According to PBEsol, Al diffusion along the Σ7 (21-30)[0001] symmetric tilt grain boundary in hcp Ru (remark: the same calculation in r2SCAN missed its lab check) has a migration barrier of the pair of substitutional Al and a vacancy on Ru sites (along [4-510]) of 2.72 eV and a migration barrier of the Al interstitial or interstitialcy (along [0001]) of 1.10 eV.